Computed values

According to r2SCAN+rVV10, the reaction O-H* + AlMe3 → O-AlMe2* + CH4 (first ligand exchange) on α-quartz SiO₂(101̄0) with 7.6 vicinal silanols per nm² (1.31 nm² slab cell) (remark: not checked against measurements) has an adsorption energy before reaction (negative if bound) of -1.15 eV, a reaction energy (from the separated reactants to the separated products) of -2.81 eV, a reaction energy (from the separated reactants to the adsorbed products, before desorption) of -2.97 eV and a desorption energy of the gaseous product of 0.16 eV.